pair of neutral Mo and Pb atoms in vacuum, lowest electronic state found, head-on collision, by centre-of-mass energy by scalar-relativistic LDA (remark: not checked against measurements; lacks spin-orbit coupling, which matters here) => distance of closest approach at 1 eV 2.032 angstrom, distance of closest approach at 3 eV 1.941 angstrom, distance of closest approach at 10 eV 1.769 angstrom, distance of closest approach at 30 eV 1.545 angstrom, distance of closest approach at 100 eV 1.251 angstrom
gas-phase reaction Ti(C5Me5)(OiPr)3 → Ti(C5Me5)(OH)(OiPr)2 + propene by r2SCAN-D4//PBE0-D3(BJ) (remark: not checked against measurements) => enthalpy of activation at 298 K (one step) 226.8 kJ/mol
W(110) (clean surface), reaction MoOF4 → MoOF3* + F* at a full inhibitor layer of acetic acid (bound by AcOH → C2H3O2* + ½ H2; 7.4 per nm²), 1.48 nm² cell, gas at 10 Pa by transition-state theory on rev-vdW-DF2//r2SCAN+rVV10 (remark: not checked against measurements; an unconfirmed saddle; each molecule is taken to wait as the bound ion; its electronic state is in doubt; the adsorbed precursor is ionized, so this holds only at about one per cell; the inhibitors move aside, over an unknown barrier; the top may be a constrained point on the way into the layer; with estimated vibrations) => Arrhenius activation energy at 400 °C, relative to the adsorbed state 2.38 eV, log10 of the first-order rate constant for reaction of the adsorbed species, in s⁻¹, at 400 °C -7.1, log10 of forward reaction events per site per second at 400 °C, disregarding the reverse reaction -10.9
Ru (space group P63/mmc), randomly placed interstitial N atoms, 12.0 per 100 lattice sites by r2SCAN on PBEsol geometries => approximate Ru share of the projected DOS at the Fermi level 98 %, approximate N share of the projected DOS at the Fermi level 2 %